Simulation summary

In₂O₃ with an amorphous structure, O atom (bonded to 4 In; 3.38 Å from the defect) at interstitial H (charge -1; as a hydroxyl; nearest metals In at 2.5 Å, In at 2.6 Å, In at 2.8 Å, In at 2.8 Å and In at 3.0 Å) / HSE06 on r2SCAN geometries (remark: such values missed their lab check; a learned potential made the glass; it may ionize in a larger cell; metals trap two of the electrons, and in HSE06 such forms are almost never as stable as charge +1; includes a lasting rearrangement of the glass; the sign means little, as η is near 1) / electric quadrupole coupling constant C_Q of the O-17 nucleus: 1.68 MHz
In-Ga-Zn oxide (amorphous, 2:1:1 metal atomic ratio), O atom (bonded to 3 In; 3.59 Å from the defect) at an O vacancy holding two H (charge +2; as one H on metal and a hydroxyl; the missing O was bonded to 1 In, 2 Ga and 1 Zn; nearest metals Ga at 1.7 Å, Zn at 2.0 Å, In at 2.2 Å, Ga at 2.9 Å and In at 3.8 Å) / LAK on r2SCAN geometries (remark: such values missed their lab check; a learned potential made the glass) / electric quadrupole coupling constant C_Q of the O-17 nucleus: 5.18 MHz
amorphous In-Zn-O with In:Zn = 2:1, O atom (bonded to 3 In and 1 Zn; 2.97 Å from the defect) at two interstitial H from a split H2 (charge 0; as one H on metal and a hydroxyl; the metals nearest to either H are Zn at 1.8 Å, In at 2.0 Å, Zn at 2.5 Å, In at 2.6 Å and In at 2.6 Å) / r²SCAN (remark: such values missed their lab check; a learned potential made the glass) / electric quadrupole coupling constant C_Q of the O-17 nucleus: -2.25 MHz / quadrupolar asymmetry: 0.43
amorphous In-Ga oxide (In:Ga = 1:2), O atom (bonded to 1 In and 2 Ga; 3.14 Å from the defect) at an O vacancy with one H 3.4 Å away (charge +1; as H on metal; the missing O was bonded to 1 In and 3 Ga; the metals nearest to the vacant site are Ga at 1.8 Å, Ga at 2.0 Å, Ga at 2.2 Å, In at 2.7 Å and Ga at 3.3 Å) / LAK on r2SCAN geometries (remark: such values missed their lab check; a learned potential made the glass) / electric quadrupole coupling constant C_Q of the O-17 nucleus: 5.15 MHz
In-Ga-Zn oxide (amorphous, 1:3:2 metal atomic ratio), O atom (bonded to 2 Ga and 1 Zn; 2.88 Å from the defect) at an O vacancy holding one H (charge -1; as H on metal; the missing O was bonded to 2 Ga and 1 Zn; nearest metals Ga at 1.6 Å, Zn at 1.7 Å, Ga at 1.9 Å, Ga at 2.9 Å and Zn at 3.4 Å) / HSE06 on r2SCAN geometries (remark: such values missed their lab check; a learned potential made the glass; it may ionize in a larger cell; metals trap two of the electrons, and in HSE06 such forms are almost never as stable as charge +1) / electric quadrupole coupling constant C_Q of the O-17 nucleus: 5.99 MHz
Ga₂O₃ with an amorphous structure, O atom (bonded to 3 Ga; 3.59 Å from the defect) at an O vacancy holding one H (charge +1; as H on metal; the missing O was bonded to 3 Ga; nearest metals Ga at 1.8 Å, Ga at 2.1 Å, Ga at 2.4 Å, Ga at 3.2 Å and Ga at 3.5 Å) / r²SCAN (remark: such values missed their lab check; a learned potential made the glass) / electric quadrupole coupling constant C_Q of the O-17 nucleus: 5.63 MHz / quadrupolar asymmetry: 0.26
amorphous In-Zn-O with In:Zn = 1:5, O atom (bonded to 4 Zn at 1.89 to 1.98 Å), defect-free, quenched sample 3 / r²SCAN (remark: such values missed their lab check; a learned potential made the glass) / electric quadrupole coupling constant C_Q of the O-17 nucleus: -1.25 MHz / quadrupolar asymmetry: 0.43
amorphous In-Ga-O with In:Ga = 1:5, O atom (bonded to 1 In and 2 Ga; 3.95 Å from the defect) at an O vacancy (charge +2; the missing O was bonded to 1 In and 2 Ga; nearest metals Ga at 2.4 Å, Ga at 2.6 Å, In at 2.6 Å, In at 3.0 Å and Ga at 3.1 Å) / r²SCAN (remark: such values missed their lab check; a learned potential made the glass; includes a lasting rearrangement of the glass) / electric quadrupole coupling constant C_Q of the O-17 nucleus: 1.80 MHz / quadrupolar asymmetry: 0.71
In-Ga-Zn oxide (amorphous, 3:2:1 metal atomic ratio), O atom (bonded to 3 In and 1 Zn at 2.00 to 2.27 Å), defect-free, quenched sample 7 / r²SCAN (remark: such values missed their lab check; a learned potential made the glass; the sign means little, as η is near 1) / electric quadrupole coupling constant C_Q of the O-17 nucleus: -1.47 MHz / quadrupolar asymmetry: 0.99
In-Ga-Zn oxide (amorphous, 1:2:1 metal atomic ratio), O atom (bonded to 1 In and 2 Ga; to 1 In, 2 Ga and 1 Zn without the defect; 2.00 Å from the defect) at an O vacancy (charge 0; the missing O was bonded to 2 Ga and 2 Zn; nearest metals Ga at 1.3 Å, Zn at 1.8 Å, Zn at 2.0 Å, Ga at 2.4 Å and Ga at 3.2 Å) / r²SCAN (remark: such values missed their lab check; a learned potential made the glass; includes a lasting rearrangement of the glass) / electric quadrupole coupling constant C_Q of the O-17 nucleus: 5.37 MHz / quadrupolar asymmetry: 0.50
amorphous In-Zn-O with In:Zn = 1:2, O atom (bonded to 2 In and 2 Zn at 1.94 to 2.18 Å), defect-free, quenched sample 7 / HSE06 on r2SCAN geometries (remark: such values missed their lab check; a learned potential made the glass) / electric quadrupole coupling constant C_Q of the O-17 nucleus: -2.19 MHz
amorphous In-Ga-Zn oxide (In:Ga:Zn = 1:4:1), O atom (bonded to 3 Ga and 1 Zn; 3.29 Å from the defect) at interstitial H (charge +1; as a hydroxyl; nearest metals Zn at 2.5 Å, Ga at 2.6 Å, In at 2.6 Å, Ga at 2.8 Å and Ga at 2.8 Å) / LAK on r2SCAN geometries (remark: such values missed their lab check; a learned potential made the glass; includes a lasting rearrangement of the glass) / electric quadrupole coupling constant C_Q of the O-17 nucleus: 3.58 MHz